First-principles data

t-HfO$_2$:Sc (P42/nmc) with 6.25% Sc on the cation sublattice and 1.56% charge-compensating V_O on the O sublattice, -3% biaxial strain relative to the polar phase's (001) plane, lowest-energy orientation for this phase, one Hf$_{30}$Sc$_2$O$_{63}$ SQS cell by PBEsol (remark: not checked against measurements) => mean optical permittivity 5.17
polar orthorhombic (Pca21) ZrO$_2$ with Sc on 3.12% of the cation sites and Nb on 3.12% of the cation sites, unstressed, disorder represented by a single Zr$_{30}$ScNbO$_{64}$ quasirandom cell by r2SCAN (remark: not checked against measurements) => mean optical permittivity 5.08
t-Hf$_{0.5}$Zr$_{0.5}$O$_2$:Tm (P42/nmc) with 18.8% Tm on the cation sublattice and 4.69% charge-compensating V_O on the O sublattice, unstressed, disorder represented by a single Hf$_{13}$Zr$_{13}$Tm$_6$O$_{61}$ quasirandom cell by PBEsol (remark: not checked against measurements; nearer to cubic than to tetragonal) => mean optical permittivity 5.17
t-ZrO$_2$:Al (P42/nmc) with 6.25% Al on the cation sublattice and 1.56% charge-compensating V_O on the O sublattice, -3% biaxial strain relative to the polar phase's (111) plane, lowest-energy orientation for this phase, one Zr$_{30}$Al$_2$O$_{63}$ SQS cell by PBEsol (remark: not checked against measurements; the tetragonal cell is distorted, and is tetragonal only on average) => mean optical permittivity 5.35